Computed values

Ta3Sn on 4H-SiC(000-1) by r2SCAN with HSE06 band edges (remark: this method failed its lab check) → barrier height Φ$_{Bn}$ 1.77 eV, barrier height Φ$_{Bp}$ 1.37 eV
Cu(111) on GaN(11−20) (wurtzite structure) by r2SCAN+rVV10 with HSE06 band edges → barrier height Φ$_{Bn}$ 1.37 eV [observed: Cu on GaN: Schottky barrier for electrons 1.15 eV (film, 5e+17 carriers per cm³, 298 K, n-type, sputtered Cu, ideality factor 1.2, I-V)]
cubic scandium trialuminide (111)/trigonal hafnium disulfide (0001) contact by r2SCAN+rVV10 with HSE06 band edges (remark: this method failed a lab check: a barrier's change between two metals on one substrate) → barrier height Φ$_{Bn}$ 0.27 eV, barrier height Φ$_{Bp}$ 1.57 eV
tetragonal niobium dioxide (101)/tetragonal Ba$_2$OTe(001) junction by r2SCAN+rVV10 with HSE06 band edges → valence band discontinuity ΔE$_v$ (positive if higher in the film) 0.71 eV, conduction band discontinuity ΔE$_c$ (positive if higher in the film) -0.19 eV
tetragonal lanthanum oxytelluride (103)/tetragonal CdZnTe$_2$(112) [zincblende (110)] junction by r2SCAN+rVV10 with HSE06 band edges → valence band discontinuity ΔE$_v$ (positive if higher in the film) -0.24 eV, conduction band discontinuity ΔE$_c$ (positive if higher in the film) 0.84 eV
tetragonal Sr$_2$ZnN$_2$(001)/orthorhombic calcium titanate (010) junction by r2SCAN+rVV10 with HSE06 band edges → valence band discontinuity ΔE$_v$ (positive if higher in the film) 1.52 eV, conduction band discontinuity ΔE$_c$ (positive if higher in the film) -0.78 eV
tetragonal pentamolybdenum trisilicide (110) deposited on cubic Bi$_{12}$GeO$_{20}$(100) by r2SCAN+rVV10 → shortest interatomic distance across the interface 1.70 Å, interfacial dipole energy 0.36 eV
cubic AuZn(100)/cubic yttrium nitride (100) contact by r2SCAN+rVV10 with HSE06 band edges (remark: this method failed a lab check: a barrier's change between two metals on one substrate) → barrier height Φ$_{Bn}$ -0.30 eV, barrier height Φ$_{Bp}$ 1.36 eV
interface of Ga0.75Al0.25P with Ga0.375Al0.625P, (001) orientation, at the in-plane lattice constant of Ga0.75Al0.25P by HSE06 with spin–orbit coupling → conduction band discontinuity ΔE$_c$ (positive if higher in the second layer) -0.238 eV, valence band discontinuity ΔE$_v$ (positive if higher in the first layer) 0.217 eV, calculated energy gap of the first layer 2.239 eV, calculated energy gap of the second layer 2.218 eV
Ge→Se substitution at the NiGe(101)/Ge(111) junction interface, 1.79 × 10¹⁴ atoms per square centimeter by r2SCAN (remark: an idealized interface; this method failed its lab check) → relative energy E$_{rel}$ on an interior Ge lattice site (main interface site taken as zero) 2.64 eV, relative energy ΔE (Ge site, Ge atomic layer 6, main interface site = 0) 2.52 eV, energy at the substitutional site in the third Ge atomic layer relative to the main interface site 2.03 eV, energy difference ΔE for Ge-site substitution in the first Ge atomic layer, measured from the main interface site 1.59 eV, relative energy of the impurity substituting for Ge at the interface, referenced to the main interface site 0.48 eV, ΔE vs. main interface site (Ge site, NiGe atomic layer 1) 0.00 eV
LuB2 on Si(111) by r2SCAN with HSE06 band edges (remark: this method failed its lab check) → barrier height Φ$_{Bn}$ 0.19 eV, barrier height Φ$_{Bp}$ 0.93 eV
cubic iridium(100)/tetragonal InGaP$_2$(112) [zincblende (110)] contact by r2SCAN+rVV10 with HSE06 band edges (remark: this method failed a lab check: a barrier's change between two metals on one substrate) → barrier height Φ$_{Bn}$ 0.49 eV, barrier height Φ$_{Bp}$ 1.29 eV
interface of In$_{0.5625}$Ga$_{0.4375}$As$_{0.9375}$P$_{0.0625}$ with indium phosphide, (001) orientation, at the in-plane lattice constant of InP by HSE06 with spin–orbit coupling → conduction band discontinuity ΔE$_c$ (positive if higher in the second layer) 0.310 eV, valence band discontinuity ΔE$_v$ (positive if higher in the first layer) 0.415 eV, calculated energy gap of the first layer 0.659 eV, calculated energy gap of the second layer 1.384 eV
bilayer with platinum disulfide on top of PtSSe by r2SCAN+rVV10 with HSE06 band edges (remark: this method failed a lab check: barrier for holes) → valence band discontinuity ΔE$_v$ (positive if higher in the bottom layer) 0.799 eV
cubic nickel monoaluminide (110) deposited on hexagonal molybdenum disulfide (0001) by r2SCAN+rVV10 (remark: this method failed a lab check: work of separation) → ideal work of separation (W$_{sep}$) 0.48 J/m²
hexagonal chromium aluminum carbide (0001) deposited on orthorhombic V$_6$Si$_5$(110) by r2SCAN+rVV10 → ideal work of separation (W$_{sep}$) 5.22 J/m², shortest interatomic distance across the interface 2.33 Å, contact potential difference -0.22 eV
film of scandium monosilicide on zinc sulfide (001) by r2SCAN → specific interface energy γ$_i$ -0.95 J/m²
cubic protactinium nitride (110) deposited on cubic chromium nitride (100) by r2SCAN+rVV10 (remark: this method failed a lab check: work of separation) → ideal work of separation (W$_{sep}$) 2.71 J/m²
MoSeTe on PtSTe by r2SCAN+rVV10 → binding energy E$_b$ 15.69 meV Å⁻², interfacial distance 3.932 Å, interface dipole potential step -0.079 eV
TaNi3 on Si(110) by r2SCAN with HSE06 band edges (remark: this method failed its lab check) → barrier height Φ$_{Bn}$ 0.51 eV, barrier height Φ$_{Bp}$ 0.61 eV
cubic hafnium nitride (100) deposited on cubic zirconium carbide (100) by r2SCAN+rVV10 → ideal work of separation (W$_{sep}$) 4.48 J/m², shortest interatomic distance across the interface 2.22 Å, contact potential difference -1.74 eV
strontium fluoride (111) with a nickel(111) overlayer by r2SCAN+rVV10 with HSE06 band edges → barrier height Φ$_{Bn}$ 3.45 eV
N in place of Ge or Si at the interface of NiSi0.5Ge0.5(010) on Si0.5Ge0.5(001), 1.62×10¹⁴ per cm² by HSE06 (remark: another sort of site lies lower; a lone dopant may differ; an idealized interface; the same calculation in r2SCAN failed its lab check) → ΔE$_{seg}$ (Si$_{0.5}$Ge$_{0.5}$ bulk → interface) -1.81 eV, ΔE$_{seg}$ (NiSi$_{0.5}$Ge$_{0.5}$ bulk → interface) -3.03 eV, solute energy within NiSi$_{0.5}$Ge$_{0.5}$ referenced to that within Si$_{0.5}$Ge$_{0.5}$ 1.22 eV, change in the conduction-band Schottky barrier with dopant segregation (doped − undoped) -0.03 eV
film of platinum on c-BN(110) by r2SCAN with HSE06 band edges (remark: this method failed its lab check) → barrier height Φ$_{Bn}$ 3.08 eV, barrier height Φ$_{Bp}$ 2.70 eV